Calculated properties

With r2SCAN meta-GGA, we obtain for Ta<sub>5</sub>AlB<sub>2</sub> (tantalum aluminum boride) (No. 140) a mean Bader charge (Ta) of 0.65 e, a mean Bader charge (Al) of -0.33 e and a mean Bader charge (B) of -1.46 e. Calculations on Na<sub>2</sub>NpO<sub>4</sub> (sodium neptunium oxide) (No. 55) with r2SCAN meta-GGA yield an electron effective mass of 5.80 m_e.